Simulation summary

According to harmonic transition-state theory on r2SCAN+rVV10//rev-vdW-DF2, the surface reaction Mo(HBr)(NH2)Br2(ads) → Mo(NH2)Br2(ads) + HBr(ads) on Mo/N-terminated β-Mo2N(001) (remark: the same calculation in rev-vdW-DF2 missed its lab check on barriers) has a log10(k_f/s⁻¹) at 200 °C of 8.4, a log10(k_f/s⁻¹) at 300 °C of 9.2, a log10(k_f/s⁻¹) at 400 °C of 9.8 and a log10 of the reverse rate coefficient in s⁻¹ per surface site at 300 °C, for unit coverages of the reacting species of 7.2. At the r2SCAN meta-GGA level, an In atom (bonded to 5 O; 3.41 Å from the defect) at interstitial H (charge -1; as H on metal; nearest metals Ga at 1.7 Å, In at 1.9 Å, Zn at 2.2 Å, Ga at 3.0 Å and In at 3.4 Å) in amorphous In-Ga-Zn oxide (In:Ga:Zn = 3:1:2) (remark: such values missed their lab check, which had only other elements; a learned potential made the glass; the structure isn't a minimum in HSE06; usually not the lowest form at this charge; the sign means little, as η is near 1) shows a quadrupole coupling constant C_Q of ¹¹⁵In of 187 MHz and an EFG tensor asymmetry of 0.96. At the ωB97M-V/SMD//B3LYP-D4 level, the aqueous cleavage of the Si-O bond of SiH-O at a corner of the cage Si4O6, whose other corners bear H (a cluster model of hydrogen silsesquioxane) by HF (3 further explicit waters, etchant at 1 mol/L, associative path) (remark: this method missed its lab check; the change with temperature is unreliable) shows an activation free energy at 80 °C (largest rise from the reactants or any earlier minimum) of 48.5 kJ mol⁻¹ and a per-bond log10 TST rate (rate in s⁻¹) for 1 M etchant at T = 80 °C of 5.7. At the r2SCAN meta-GGA level, an O atom (bonded to 4 In; 3.24 Å from the defect) at an O vacancy holding one H (charge -1; as H on metal; the missing O was bonded to 4 In; nearest metals In at 2.2 Å, In at 2.2 Å, In at 2.2 Å, In at 2.3 Å and In at 3.6 Å) in amorphous 10:1:1 indium-gallium-zinc oxide (remark: not checked against measurements; a learned potential made the glass; it may ionize in a larger cell; metals trap two of the electrons, and in HSE06 such forms are almost never as stable as charge +1; without the cell's charged background, about 0.2 eV higher per unit of positive charge; with the core hole its sign may differ) shows an O 1s binding energy shift without final-state effects, relative to the O average in the defect-free film of 0.12 eV and an initial-state contribution to the O 1s binding energy shift, referenced to the same atom with no defect present of -0.14 eV. According to HSE06//r2SCAN+rVV10, the restructured bare (010) surface of β-Ga2O3 following adsorption of 10.2 hydrogen atoms per square nanometer (1.37 nm² cell) (remark: a rebuilt layer, which a real surface needn't reach) has a highest occupied state of the slab's upper half relative to the vacuum level of -7.47 eV and a CBM of the slab's upper half vs. vacuum of -2.17 eV. At the harmonic transition-state theory on optB88-vdW//rev-vdW-DF2 level, Si2H6_ad + I_ad → SiH3SiH2_ad + HI_ad on TiSi(210) (Si-terminated, b < c < a) (remark: the same calculation in rev-vdW-DF2 missed its lab check on barriers; the barrier may be far too high, as the path may not begin at the reactant's lowest pose; only an estimate, as no saddle converged) shows a log10 of the reverse rate coefficient in s⁻¹ per surface site at 300 °C, for unit coverages of the reacting species of 4.9. According to r2SCAN + spin-orbit coupling + Boltzmann transport with a constant mean free path, YReB4 (Pbam, #55) (r2SCAN structure, axes c < a < b) (remark: the same calculation in r2SCAN missed its lab check; the mean Hall coefficient's sign depends on the scattering that is assumed) has an apparent carrier density 1/(e·abs(⟨R_H⟩)) at 295 K of 6.13 ×10²² cm⁻³ and a ratio of Hall mobility to mean free path (in nm) at 295 K of 0.326 cm² V⁻¹ s⁻¹. According to r2SCAN+rVV10 on rescaled rev-vdW-DF2 geometries, outward N diffusion at RuAl(100) (Al-terminated) (1.4 N atoms/nm², from its most stable site up to 2.15 Å deep to that on the surface) (remark: not checked against measurements) has an overall activation energy (no ZPE) of 1.19 eV. At the B3LYP-D4/C-PCM with no outer waters level, aqueous [Au(H2O)4]³⁺ (square planar, singlet) shows a maximum harmonic frequency ω_max of 3669 1/cm. According to r2SCAN meta-GGA, a C dangling bond (backed by three Si) near the interface of SiO2 on the polar faces of 4H-SiC (model 4) (0.8 Å into the 4H-SiC from interface 2, the C face, (000-1), of 4H-SiC against SiO2, total charge 0, reaction: C• + H2 → C-H + H) (remark: one path at one site in one model; the reactants have a lower arrangement; the same calculation in HSE06 missed its lab check) has a barrier for the forward reaction of 0.11 eV. At the optB88-vdW//r2SCAN+rVV10 level, tricarbonyl(trimethylenemethane)ruthenium adsorbed on a full inhibitor layer of acetylacetone (enol) (bound by Hacac → C5H7O2* + H*; 2.6 per nm²) on bare C54-TiSi2(001) slab (1.57 nm² cell) (remark: not checked against measurements; the slab has a lower form) shows a molecular ΔE_ads (negative for binding) of -0.64 eV. According to CCSD(T)//PBE0-D3(BJ), the gas-phase reaction Ni(dmae)2 → Ni(dmae) + dmae (dmae: 2-dimethylaminoethoxo) (remark: not checked against measurements; a ground state's spin is unsure; the program warned about an electronic state) has a bond-breaking enthalpy at 298 K of 483.6 kJ mol⁻¹.